First-principles data

Al$_{3}$Ti, (111)-oriented slab, t ≈ 11 Å, outermost Al atoms replaced with Ir by HSE06 => E$_{vac}$ − E$_{F}$ 4.29 eV